Cd2Na2SSe2 in C2/m, no. 12; PET-OMAD-S (machine-learned potential); volume 26.3 Å³/atom
Ba3Ge2In3O14Sb in P321, no. 150; SevenNet-l3i5+D3(BJ) (machine-learned potential); elastic constant C44 23.76 GPa; Poisson's ratio (Hill average) 0.420; longitudinal speed of sound in a polycrystal 4.271 km/s; transverse speed of sound in a polycrystal 1.584 km/s; elastic Debye temperature 211.2 K